Calculated properties

compound	case	functional	remark	result
wurtzite AlN co-doped with Ca (16.7% of cation sites) and Zr (16.7% of cation sites)	(0001) film, +1% epitaxial strain, one Al₃₂Ca₈Zr₈N₄₈ SQS supercell	DFT-r2SCAN	not checked against measurements	piezoelectrically stiffened longitudinal sound velocity along the c axis 7.99 km s⁻¹
gaseous TaF5(SMe2)	name: (dimethyl sulfide)pentafluorotantalum	ωB97X-D3(BJ)	-	maximum F–Ta–S valence angle 178 °
+2 charged peroxide defect (self-trapped holes) in amorphous indium gallium zinc oxide (In:Ga:Zn = 4:2:3)	on atoms up to a few Å from a valence-band-edge O atom initially bound to Zn at 1.93 and 2.02 Å and to In at 2.06 Å	DFT-HSE06	a learned potential made the glass; not checked against measurements, and a related check on crystals missed; a single hole may be bound too weakly; one site in one model	effective correlation energy U -0.25 eV
isolated neutral S–Rh atom pair	lowest electronic state located, positive if the negative end points away from Rh	scalar-relativistic r²SCAN	-	dipole moment at R = 0.6 Å 1.89 D; dipole moment at R = 0.7 Å 2.81 D; dipole moment at R = 0.8 Å 3.91 D; dipole moment at R = 0.9 Å -1.20 D; dipole moment at R = 1 Å -0.54 D; dipole moment at R = 1.1 Å 0.23 D
the reaction Mo(N(CH3)2)* + H* → Mo* + HN(CH3)2* on Mo(111)	-	harmonic transition-state theory on r²SCAN+rVV10//rev-vdW-DF2	the same calculation in rev-vdW-DF2 missed its lab check on barriers; a lower minimum lies just before the saddle	log₁₀(k1/s⁻¹), forward step, per site with θ = 1 for each adsorbed reactant, T = 200 °C -5.0; log₁₀(k1/s⁻¹), forward step, per site with θ = 1 for each adsorbed reactant, T = 300 °C -1.7; log₁₀(k1/s⁻¹), forward step, per site with θ = 1 for each adsorbed reactant, T = 400 °C 0.7
reaction Si2Cl6* → 2 SiCl3* on Ni-terminated δ-Ni2Si(100) (axes b < a < c)	-	rev-vdW-DF2	this method missed its lab check; only an estimate, as no saddle converged	ETS − EIS, with the adsorbed reactant as initial state 0.31 eV; energy of the activated complex relative to the reactant in the gas phase -0.79 eV
surface reaction BH₃(ads) + F(ads) → BH₂(ads) + HF(ads) on W(110)	-	rev-vdW-DF2	this method missed its lab check	activation energy Ea (reference: reactants adsorbed separately) 1.68 eV
initially bare β-Si3N4(10-10), after replacing 2 N by 3 O at 2.3 places per nm²	1.32 nm² cell	RPBE//r²SCAN+rVV10	a rebuilt layer, which a real surface needn't reach	shift of the vacuum level from the unmodified surface, relative to the potential deep in the slab -0.20 eV
amorphous oxide of In and Zn in the atomic ratio 1:1	Zn atom (bonded to 4 O at 1.94 to 2.09 Å) (the higher in coupling of 2 such), non-defective cell, melt-quench realization 1	r²SCAN with semicore states	such values missed their lab check; a learned potential made the glass	QCC C_Q for Zn-67 28.8 MHz
clean (111) surface of copper	reaction HfCp(NMe2)3 → Hf(C5H5)(NMe2)2* + NMe2* (HfCp(NMe2)3 = (cyclopentadienyl)tris(dimethylamido)hafnium) at a full inhibitor layer of butanethiol (bound by BuSH → C4H9S* + ½ H2; 6.1 per nm²), 1.48 nm² surface unit cell, gas-phase pressure of 10 Pa	transition-state theory on r²SCAN+rVV10	not checked against measurements; a surface atom is drawn up, over an unknown barrier; from a constrained structure, not a true saddle; includes a rearrangement of the surface; the inhibitors move aside, over an unknown barrier; with estimated vibrations	activation energy of the reaction from the adsorbed state, from the local Arrhenius slope at 250 °C 3.21 eV; log10(ν / s⁻¹) of the reaction out of the adsorbed state at 250 °C 9.8; log10[k(250 °C)/s⁻¹] for the adsorbed precursor state reacting -21.1; log10 of the reactive sticking probability at 250 °C -36.7
the aqueous cleavage of the Si-N bond of Si(NHSiH3)(NH2)2-NHSiH3 (a cluster model of silicon nitride) by HF with H3O⁺	3 further explicit waters, etchant at 1 mol/L, its parts already together, associative path	ωB97M-V/SMD//B3LYP-D4	this method missed its lab check	electronic energy of the third intermediate (an adduct) with respect to the isolated reactants -147.1 kJ mol⁻¹; electronic energy of the fourth transition state relative to the separated reactants (2 H transfers) -146.3 kJ/mol; ΔEel for separated reactants → Int4 (adduct) -224.4 kJ mol⁻¹; electronic energy change from the separated reactants to the fifth transition state (silicon–nitrogen bond cleavage) -178.2 kJ mol⁻¹; Eel(product complex) − Eel(separated reactants) -213.3 kJ mol⁻¹
AlMe3 adsorbed on fluorinated anatase TiO2(001), with 4.7 terminal F per nm²	coverage 0.78 per nm², reacted: split into AlCH3 (on F and O) and C2H6 (unbound), 2 Al-C bonds opened and 1 C-C bond formed	RPBE-D3//r²SCAN+rVV10	not checked against measurements; electrons probably enter the slab's conduction band, so it's sensitive to the cell and method; the real surface's reconstruction is left out; counts from the monomer, though the vapour can be largely dimers; other products may be lower	adsorption energy with surface reaction, referenced to the gas-phase molecule (exothermic negative) -2.49 eV